r²SCAN predicts that Co1 Cu1 H6 K2 [I4/mmm, tetragonal] has a net magnetic moment μ of 0.0 μB per atom.
r²SCAN gives Li3 Na1 Sn2 [P63/mmc, hexagonal] a net magnetic moment μ of 0.0 μB per atom.
r²SCAN+rVV10 gives Pb1 Rh1 Zr1 [P-62m, hexagonal] a net magnetic moment μ of 0.0 μB per atom.
GGA-PBEsol predicts that Al3 Cu2 La1 [P6/mmm, hexagonal] has a net magnetic moment μ of 0.0 μB per atom.
r²SCAN gives Ni3Tl2S2 [R-3m] (remark: the magnetic order is undecided) a net magnetic moment μ of 0.1 μB per atom.
r²SCAN gives Cu4 Si4 Zr3 [Immm, orthorhombic] a net magnetic moment μ of 0.0 μB per atom.
BEEF-vdW predicts that Cs2TiMo3O12 [R3] has a net magnetic moment μ of 0.0 μB per atom.
r²SCAN gives Cd5 Ir1 [P-62m, hexagonal] a net magnetic moment μ of 0.0 μB per atom.
r²SCAN gives O3 Ra1 Th1 [P4/mbm, tetragonal] a net magnetic moment μ of 0.0 μB per atom.
r²SCAN predicts that As1 K1 O8 P2 [P-3, trigonal] has a net magnetic moment μ of 0.0 μB per atom.
r²SCAN predicts that Ga1 O6 Sb1 Sr2 [I4/m, tetragonal] has a net magnetic moment μ of 0.0 μB per atom.
r²SCAN+rVV10 predicts that CsTlRe2O8 [R-3] has a net magnetic moment μ of 0.0 μB per atom.
r²SCAN+rVV10 predicts that Cl1 P1 Si1 [Pmn21, orthorhombic] has a net magnetic moment μ of 0.0 μB per atom.
r²SCAN+rVV10 predicts that RbZn2Bi2 [I4/mmm] has a net magnetic moment μ of 0.0 μB per atom.
r²SCAN predicts that Ca3 Cr1 N4 [P-421c, tetragonal] has a net magnetic moment μ of 0.0 μB per atom.
r²SCAN gives Co1 N1 Ni3 [Pm-3m, cubic] a net magnetic moment μ of 0.6 μB per atom.
r²SCAN predicts that Zr5Rh3 [P63/mcm] has a net magnetic moment μ of 0.0 μB per atom.
r²SCAN+rVV10 gives In3SBr7 [P3m1] a net magnetic moment μ of 0.0 μB per atom.
r²SCAN+D4 predicts that Cl1 Cu1 Hg1 S1 [P2/m, monoclinic] has a net magnetic moment μ of 0.0 μB per atom.
r²SCAN gives P5 Pd9 Sr1 [P63/mmc, hexagonal] a net magnetic moment μ of 0.0 μB per atom.
r²SCAN+rVV10 predicts that NbOBr2 [Cm] has a net magnetic moment μ of 0.0 μB per atom.
r²SCAN predicts that Br1 Li1 Mg1 S1 [P4/nmm, tetragonal] has a net magnetic moment μ of 0.0 μB per atom.
r²SCAN gives Ge12 Pt4 U1 [Im-3, cubic] (remark: the magnetic order is undecided) a net magnetic moment μ of 0.1 μB per atom.
r²SCAN predicts that Ni3 Sb1 [I4/mmm, tetragonal] has a net magnetic moment μ of 0.0 μB per atom.
r²SCAN predicts that La3 N11 Si6 [P4bm, tetragonal] has a net magnetic moment μ of 0.0 μB per atom.
r²SCAN+rVV10 gives Be1 N1 Na1 [P4/nmm, tetragonal] a net magnetic moment μ of 0.0 μB per atom.
r²SCAN gives Ge1 Mo1 O7 Th1 [R3m, rhombohedral] a net magnetic moment μ of 0.0 μB per atom.
HSE gives Au1 Cl5 Cs2 Pd1 [P4/mmm, tetragonal] a net magnetic moment μ of 0.0 μB per atom.
r²SCAN+rVV10 gives Br1 Cs1 I3 [P-6m2, hexagonal] a net magnetic moment μ of 0.0 μB per atom.
r²SCAN predicts that As2 Nb1 Ti3 [Immm, orthorhombic] has a net magnetic moment μ of 0.0 μB per atom.
r²SCAN+rVV10 gives As2 Ga2 K2 O7 [P-31c, trigonal] a net magnetic moment μ of 0.0 μB per atom.
r²SCAN gives F1 P1 Ra1 Zn1 [P4/nmm, tetragonal] a net magnetic moment μ of 0.0 μB per atom.